orthorhombic NiMnO₂(OH) (space group No. 36) (at T = 300 K) was studied in r2SCAN+U, where its κ_ph equals 21 W/m·K, its isotopically pure lattice thermal conductivity equals 21 W/m·K, its lattice thermal conductivity including grain-boundary scattering (100 nm grains) equals 13 W/m·K, its phonon thermal diffusivity equals 7.0 mm²/s, its C_V equals 2.95 MJ/(m³ K) and its heat-capacity-weighted anharmonic phonon linewidth as a percentage of frequency equals 1.2. rhombohedral scandium hafnium vanadium oxide (Sc₂HfVO₆) (space group No. 146) was studied in r2SCAN+U and HSE06, where its C11 equals 303 GPa, its C12 equals 155 GPa, its C13 equals 122 GPa, its C33 equals 252 GPa, its C44 equals 87.0 GPa and its C14 equals 0.9 GPa. Within r2SCAN+rVV10, monoclinic niobium(IV) telluride (space group No. 12) (at T = 300 K) is found to have a wavenumber below which vibrational modes carry 50% of the heat current of 42 cm-1 and a wavenumber below which vibrational modes carry 90% of the heat current of 90 cm-1. Within r2SCAN with spin–orbit coupling, tetragonal copper mercury aluminum sulfide (CuHg₂AlS₄) (space group No. 82) (remark: The undoped crystal's own electrons and holes change the coefficient by 10 μV/K or more up to 10¹⁹ per cm³ at 600 K and up to 10²⁰ at 900 K, and the second set's often at heavier doping and lower temperature too. Those values, of which some even have their sign reversed, hang on the gap, and on giving electrons and holes the same relaxation time. r2SCAN usually makes a gap too narrow. HSE06 gives these bands a gap of 1.33 eV) is found to have a carrier concentration n = p in the undoped material at room temperature of 7.6e+14 cm⁻³, a carrier concentration n = p in the undoped material at 600 K of 3e+17 cm⁻³ and a carrier concentration n = p in the undoped material at 900 K of 3.1e+18 cm⁻³.